Computed values

Formula & Space group & Case & Functional & Remark & Result \\
\hline
amorphous multicomponent oxide with In, Ga and Zn cations in a mole ratio of 1:1:2 & - & hydroxyl's O at interstitial H (charge +1) & LAK with a full core hole on r2SCAN geometries & such values missed their lab check; a learned potential made the glass; some sites include a lasting rearrangement of the glass & site-averaged O K-edge XANES onset energy (16 sites, 0.25 Mb cross-section criterion, 1 eV broadening, energy scale aligned with the measured ZnO peak) 533.54 eV; lowest O K-edge XAS onset energy among 16 sites (at a cross section of 0.25 Mb, broadened by 1 eV, aligned to the experimental ZnO peak) 532.78 eV; onset energy E$_{onset}$ of the O K absorption edge at 0.25 Mb (largest of 16 site values, 1 eV broadening, calibrated against the measured ZnO peak) 534.36 eV; standard deviation (1σ) of the O K-edge absorption onset over 16 sites 0.48 eV; mean O K-edge absorption threshold energy over the 3 sites coordinated to 1 Ga and 1 Zn (defined at 0.25 Mb, 1 eV broadening, energy axis calibrated on the measured ZnO peak) 533.69 eV; mean O K-edge absorption threshold energy over the 4 sites coordinated to 2 In and 1 Zn (defined at 0.25 Mb, 1 eV broadening, energy axis calibrated on the measured ZnO peak) 533.20 eV \\
reaction of adsorbed MoO$_{2}$Br$_{2}$ with adsorbed H to give adsorbed MoO$_{2}$Br and HBr on the Si-terminated hexagonal MoSi$_{2}$(10-11) surface & - & - & rev-vdW-DF2 & - & Mo-Br bond length in the transition state (breaking bond) 3.04 Å; Br-H bond length in the transition state (forming bond) 1.47 Å; ν$_{imag}$ of the transition state (magnitude, slab frozen) 29 1/cm; total net Bader charge of the adsorbed species in the TS geometry -1.72 e; E$_{ZPE}$(TS) − E$_{ZPE}$(IS) -0.03 eV \\
amorphous Ru$_{37}$Ta$_{37}$N$_{26}$ with one Ru atom replaced by Al & - & mean over sites & RPBE on r2SCAN geometries & not checked against measurements; a learned potential made the glass; only 2 sites gave a value & ΔE$_{sub}$, reference: bulk Al, bulk Ru -0.49 eV \\
tBuNH2 adsorbed on amorphous SiO2 with 4.1 OH per nm² & - & coverage 0.69 per nm², intact & r2SCAN+rVV10 & this method missed its lab check; one small patch, and a learned potential made the glass; the surface is metastable, as it has a lower form; at best metastable, as a reacted form is lower in r2SCAN+rVV10 & E$_{ad}$ (negative values indicate attraction to the surface) -1.24 eV \\
interstitial hydrogen in amorphous indium gallium zinc oxide (In:Ga:Zn = 2:3:1) & - & 174-atom sample no. 4 & r2SCAN & a learned potential made the glass; the activation energy is too high, to judge by measurements & E$_{m}$ (long-range, from the deepest site), q = +1 1.31 eV \\
Mg-doped antipolar orthorhombic Pbca HfO$_{2}$ with 3.12% Mg on the cation sites and 1.56% charge-compensating O vacancies on the O sites & - & clamped to the polar phase's (111) plane at +2% biaxial strain, in its own lowest orientation, one quasi-random Hf31MgO63 cell & HSE06 on r2SCAN+rVV10 geometries & not checked against measurements & calculated band-gap energy (counting any defect levels) 5.45 eV \\
gas-phase dissociation ZnMe2(thf)⁺ → ZnMe(thf)⁺ + CH3 & - & thf: tetrahydrofuran & ωB97M-V//ωB97X-D3(BJ) & not checked against measurements & energy of dissociation at 0 K 0.40 eV \\
amorphous multicomponent oxide with In, Ga and Zn cations in a mole ratio of 2:1:1 & - & O atom (neighbours Ga at 1.86 Å (which has 4 O), Ga at 1.97 Å (5 O), In at 2.11 Å (6 O); 2.4 Å from the defect) at an O vacancy (charge 0; the missing O was bonded to 2 Ga and 1 Zn; nearest metals Zn at 1.5 Å, Ga at 1.6 Å, Ga at 2.3 Å, Ga at 2.5 Å and Ga at 3.4 Å) & HSE06 ΔSCF on r2SCAN geometries & not checked against measurements; a learned potential made the glass & E$_{B}$(O 1s) − ⟨E$_{B}$(O 1s, defect-free film)⟩ 0.08 eV \\
In_3 cluster on the clean GaN(10-10) surface & - & lowest form found, unreacted with the surface & r2SCAN+rVV10 & this method missed its lab check & energy released per atom when isolated adatoms aggregate into the cluster (positive if exothermic) 0.25 eV; single-atom removal energy, referenced to an isolated adatom on the surface 0.58 eV; binding energy per atom relative to free atoms (positive = bound) 2.57 eV \\
gas-phase dissociative electron attachment e⁻ + CMe4 → CH2tBu + H⁻ & - & parent molecule: neopentane & PBE0-D3(BJ)//ωB97X-D3(BJ) & not checked against measurements & thermochemical threshold E$_{th}$(0 K) 3.61 eV \\
gas-phase dissociation Fe(dmbd)(CO)2⁻ → Fe(CO)2⁻ + dmbd & - & dmbd: 2,3-dimethylbutadiene & ωB97M-V//ωB97X-D3(BJ) & not checked against measurements; a ground state's spin is unsure; spin-contaminated & energy of dissociation at 0 K 2.52 eV \\
bare Mo(110) surface & - & reaction MoOCl4 → MoCl4* + O* at a full inhibitor layer of 3-hexyne (bound by hexyne → C6H9* + ½ H2; 3.3 per nm²), 1.54 nm² cell, gas at 10 Pa & transition-state theory on rev-vdW-DF2//r2SCAN+rVV10 & not checked against measurements; from a constrained structure, not a true saddle; with estimated vibrations & log10 of the back-reaction rate constant in s⁻¹ at 400 °C 10.4 \\
a-InGaZnO$_{4}$ & - & H atom (neighbours Zn at 1.66 Å (which has 3 O), In at 2.03 Å (5 O); nearest O at 2.49 and 2.69 Å) at an O vacancy holding one H (charge -1; as H on metal; the missing O was bonded to 2 In and 2 Zn; nearest metals Zn at 1.6 Å, Zn at 2.2 Å, In at 2.3 Å, In at 2.6 Å and Zn at 3.1 Å) & r2SCAN & such values missed their lab check, which had only other elements; a learned potential made the glass; it may ionize in a larger cell; metals trap two of the electrons, and in HSE06 such forms are almost never as stable as charge +1; includes a lasting rearrangement of the glass & ²H QCC (C_Q) 0.046 MHz; EFG tensor asymmetry 0.67 \\
gaseous Ga(hmds)2(C7H13N)H (C7H13N has SMILES C1CN2CCC1CC2) & - & from the crystal with space group P-1, 2 formula units per primitive cell & rev-vdW-DF2 & - & dipole moment μ 5.78 D; mean Ga-N bond length 1.999 Å \\
Ag & No. 225 & suspended 0.87 nm diameter [100]-oriented nanowire, 14 atoms per repeat, 300 K, current along the wire & PBEsol + non-self-consistent spin-orbit coupling on rescaled r2SCAN geometries & not checked against measurements & ballistic conductance G$_{b}$ 6.77 G₀; Sharvin conductance per unit cross section G$_{Sh}$/A 0.913 ×10¹⁵ S/m²; ballistic conductance per unit area relative to bulk 1.05; (σ/τ)/(σ/τ)_bulk at equal constant τ 0.772 \\
Σ13 (111) twist grain boundary in fcc Rh & - & - & r2SCAN & not checked against measurements; the work of separation may be too high & separation work 3.86 J m-2 \\
an uncharged 180° domain wall in a CuInP2S6-type monolayer of CuInP2Se6 & - & started between two rows of mobile ions, two walls per 4 cells & r2SCAN+rVV10 & not checked against measurements; the wall may be at a saddle, and functionals differ widely & domain wall energy (negative if stripe domains are favored) -4.75 meV/Å; wall width (from the steepest gradient between rows) 5.6 Å; polar displacement ratio u$_{max}$/u$_{0}$ (peak between walls over uniform layer) 1 \\
IrCp(CO) adsorbed on Al/Ir-terminated IrAl(110) & - & - & RPBE//rev-vdW-DF2 & the same calculation in rev-vdW-DF2 missed its lab check & ΔE$_{form}$ (ref. Ir(s), CH$_{4}$(g), H$_{2}$O(g), H$_{2}$(g)) 7.88 eV \\
a-Ta$_{2}$O$_{5}$ surface (4.7 OH·nm⁻²) in the final state of MoCl$_{5}$ → MoCl$_{4}$* + Cl* (whose relaxed geometry includes transfer of one O from the surface to Mo) & - & reaction MoOCl4* + H2 → MoHOCl3* + HCl, 1.27 nm² cell, gas at 10 Pa & transition-state theory on r2SCAN+rVV10 & not checked against measurements; one patch of a glass that a learned potential made; the precursor's own reaction is doubtful; the reference surface relaxed to a lower form; the slab has a lower form & log10 of the first-order rate constant for desorption of the gaseous product in s⁻¹ at 250 °C 11.5; log10 of the reaction probability at 250 °C -13.1 \\
gaseous GaEt3(C2H4) & - & - & PBE0-D3(BJ) & - & electric dipole moment 1.29 D; highest occupied molecular orbital (HOMO) energy -6.60 eV; calculated frontier orbital energy gap 5.88 eV; vibrational zero-point energy 648.7 kJ/mol; S⦵(298 K) 524 J/(mol K); harmonic frequency of the mode with the highest IR intensity 3025 1/cm \\
bare RuAl(110) & - & C atom (bonded to H and 2 C; one of 4 alike) of intact adsorbed MgCp2, coverage 1.00 per nm² & r2SCAN+rVV10 & partly dissociated, with a bond stretched by over 18%; at best metastable, as a reacted form is lower & d(C–H) 1.08 Å; min. C-C bond distance 1.39 Å; C-C bond length (max) 1.46 Å; z − z(top heavy atom of the adsorbate-free surface) 2.8 Å \\
Ru-doped Pd(100) (one substitutional dopant, site 1.9 Å below the surface) & - & - & r2SCAN+rVV10 on rescaled rev-vdW-DF2 geometries & the same calculation in rev-vdW-DF2 missed its lab check on pure metals & Ru-for-Pd substitution energy vs. solid ruthenium and palladium 0.51 eV; solute segregation energy (zero at the corresponding site 3.9 Å deep, negative where this site is more stable) 0.03 eV \\
gaseous CH2FCHF & - & name: 1,2-difluoroethyl radical & ωB97X-D3(BJ) & - & lowest Hirshfeld partial charge on any F atom -0.14 e; most positive Hirshfeld charge on a single F atom -0.07 e; Hirshfeld charge of the CH group 0.09 e; Hirshfeld charge of the CH$_{2}$ group 0.12 e; least positive Hirshfeld spin population of any fluorine atom 0.06; maximum Hirshfeld spin population on a single F atom 0.13 \\
the gas-phase dissociative electron attachment e⁻ + SiHFBr2 → SiHBr2⁻ + F & - & - & CCSD(T)//ωB97X-D3(BJ) & not checked against measurements & thermochemical threshold E$_{th}$(0 K) 3.97 eV \\
interstitial hydrogen in amorphous indium gallium oxide (In:Ga = 2:1) & - & mean over samples & HSE06 & a learned potential made the glass; not checked against measurements; the RPA puts such levels lower in energy; some of its traps are shallow in r2SCAN, and may ionise in a larger cell & depth of the thermodynamic transition level ε(+1/-1) below the CBM, using the most stable site for each charge -0.81 eV \\
Cu at the Ru(0001)/Ta-terminated WC-type TaN(0001) coincidence interface & - & one solute atom per 1.01 nm², matched at 16:13 surface cells, rotated by 13.9°, TaN strained by 2.2% and 2.2% & RPBE & the same calculation in r2SCAN missed its lab check; an idealized interface, with no sites tried inside the TaN; the conductor would break within itself first & Rice-Wang change in work of separation per solute atom, solute on the Ru fracture surface (negative if embrittling) -0.20 eV \\
mono-H-terminated Si(111), one H per top-layer Si & - & etch step (*Si)3SiH + HCl(g) → (*Si)2SiHCl + *SiH (HCl breaking the Si-Si back bond), 1.15 nm² cell & ωB97M-V//r2SCAN+rVV10 with a CCSD(T) cluster correction & r2SCAN+rVV10 missed its lab check on barriers & E(TS) − E(adsorbed state) 2.02 eV; transition-state energy relative to the separated reactants 1.90 eV; reverse barrier 1.84 eV; highest overall barrier between any state and a later state on the energy profile 2.02 eV \\
gaseous Si(vinyl)4 & - & name: tetravinylsilane & r2SCAN-D4//ωB97X-D3(BJ) & not checked against measurements & first vertical ionization energy 8.94 eV; IE_ad (rearranged cation structure) 7.16 eV \\
(0001) surface of β-Si$_{3}$N$_{4}$ bearing 6.0 NH$_{2}$ and 6.0 NH per square nanometer & - & band of the scissor of CH2 bonded to C and Si (one mode per cell) at the reacting site after the step N-H* + Si(nPr)Cl3 → N-Si(nPr)Cl2* + HCl, 1.5 nm² cell & PBEsol & such values missed their lab check in r2SCAN+rVV10; the product may have lower forms & harmonic vibrational wavenumber ν̃ 1360 1/cm \\
reaction Al(C2H5)2(Cp)* → Al(C2H5)(Cp)* + C2H5* on Al/Ni-terminated NiAl(110) & - & - & RPBE//rev-vdW-DF2 & this method puts whole depositions too far uphill & Δ$_{r}$E for separately adsorbed species -0.27 eV \\
second transition state in the aqueous cleavage of the Ti-N bond of Ti(OH)3-NH2 (a cluster model of the oxidised surface of a nitride of Ti) by F⁻ & - & 3 further explicit waters, etchant at 1 mol/L, a path on which the metal first binds the new group; at this point: Ti-N breaks & B3LYP-D4/C-PCM & - & Ti–N distance to the leaving group 3.026 Å; magnitude of the imaginary frequency ν‡ 134 1/cm \\
rock-salt MgO with 5 Be for Mg in 16 formula units & - & one quasi-random cell, stress-free & LDA & not checked against measurements & E − [0.687 E(rs-MgO) + 0.313 E(wz-BeO)] 340.2 meV per formula unit \\